Co2(CO)8 adsorbed on α-cristobalite SiO2(101) with 4.9 single silanols per nm² (coverage 0.61 per nm², intact) was studied in r2SCAN+rVV10, where its shortest O-H···O hydrogen bond length, from surface H to acceptor O equals 2.18 Å and its largest Co-C bond length change upon adsorption equals -0.031 Å.
Within r2SCAN + Landauer transport, the fcc Cu(111)/TiN(001)/fcc Cu(111) junction with 6 atomic layers of rock-salt TiN (layers given from bottom to top, coincidence supercell of 5:3:5 surface cells, strain ≤ 2.3%, close-packed directions rotated by 14° then 14° from one crystal to the next, both leads in the same orientation) (remark: this method missed its lab check on sharp joins of pure metals; an idealized interface) is found to have an areal resistance of 2.37 fΩ m², a mean electron reflectivity of 72.6 % and an areal Landauer conductance of 0.3061 ×10¹⁵ S/m².